DFT results

With HSE06, we obtain for a Co-on-Al substitution in AlAs a distance from the Co atom to its nearest neighbour, As (charge 0) of 2.42 Å, a displacement of the Co atom from the lattice site (charge 0) of 0.01 Å, a distance from the Co atom to its nearest neighbour, As (charge -1) of 2.43 Å and a displacement of the Co atom from the lattice site (charge -1) of 0.02 Å.